monoclinic HgMgS2 (Cm), at a temperature of 300 K by DFT (r2SCAN) -> phononic part of the thermal conductivity 1.5 W/(m·K), κL (isotopically pure) 1.5 W/(m·K), lattice thermal conductivity at a grain size of 100 nm 1.2 W/(m·K), thermal diffusivity α (lattice only) 0.94 mm²/s, isochoric heat capacity Cv 1.55 MJ/(m³ K), anharmonic linewidth/frequency (heat-capacity-weighted, %) 4.0